r2SCAN and r2SCAN+rVV10 run on WMo2Se6 (P3m1) finished: refractive index n⊥ for polarisation normal to c = 3.867, index of refraction for c-polarized light = 2.388
r2SCAN+SOC run on In3AsTeSe2 (Cm), p-type conduction (remark: The undoped crystal's own electrons and holes change the coefficient by 10 μV/K or more up to 10¹⁹ per cm³ at 900 K, and the second set's often at heavier doping and lower temperature too. Those values hang on the gap, and on giving electrons and holes the same relaxation time. r2SCAN usually makes a gap too narrow. HSE06 gives these bands a gap of 1.10 eV) finished: highest power factor normalised by the relaxation time at 300 K = 12 ×10¹⁰ W/(m K² s), highest power factor normalised by the relaxation time at 600 K = 20 ×10¹⁰ W/(m K² s), highest power factor normalised by the relaxation time at 900 K = 24 ×10¹⁰ W/(m K² s)